SrLa₅In₄ (space group P4/mmm), (110) surface plane, 11.0 Å film by hybrid DFT (HSE06) → workfunction 3.01 eV
LaIrPdGa₂ (space group P4/nmm), (100) surface plane, 6.4 Å film by DFT (PBEsol) → workfunction 3.90 eV
ZrFe₄Si₂ (space group P4₂/mnm), (100) surface plane, 10.3 Å film by DFT (PBEsol) → workfunction 4.72 eV
CaIn2Ge2 (space group P-3m1), (11-20) surface, 6.6 Å film by r2SCAN+D3(BJ)-ATM → workfunction 4.34 eV
TaMo₅ (space group P3̄m1), (112̄0) surface plane, 8.9 Å film by r2SCAN+SOC → workfunction 4.61 eV
Zr₄NiGa (space group I422), (100) surface plane, 10.0 Å film by r2SCAN+rVV10 → workfunction 3.14 eV
Sc₄PdNi₂Zn (space group R3̄m), (101̄0) surface plane, 6.5 Å film by vdW-DF2 → workfunction 3.76 eV
YCuP, (11-20) film, about 8 Å thick (on the ordered crystal's own axes) by hybrid DFT (HSE06) → workfunction 3.82 eV
LaPd₄Sn₂ (space group P4₂/mnm), (100) surface plane, 12.0 Å film by MS0 → workfunction 3.23 eV
Ba₃Pt₇Ga₂ (space group C2/m), (100) surface plane, 9.2 Å film by hybrid DFT (HSE06) → workfunction 3.33 eV
Sc3Se (space group Cmcm), (001) surface, 12.7 Å film by vdW-DF3-opt2 → workfunction 3.41 eV
CrPd₄Au₄ (space group I4/mmm), (110) surface plane, 11.9 Å film by hybrid DFT (HSE06) (remark: not the ground state) → workfunction 5.03 eV
NbWMo₃ (space group I4mm), (110) surface plane, 6.7 Å film by DFT (r2SCAN) → workfunction 4.69 eV
NiAl₅ (space group P4/mmm), (110) surface plane, 7.9 Å film by DFT (PBEsol) → workfunction 4.51 eV
ScZn₂Ga₂ (space group I4/mmm), (100) surface plane, 5.9 Å film by HISS → workfunction 4.46 eV
Ta₂NbRu (space group Fm3̄m), (110) surface plane, 11.3 Å film by r2SCAN-L → workfunction 4.40 eV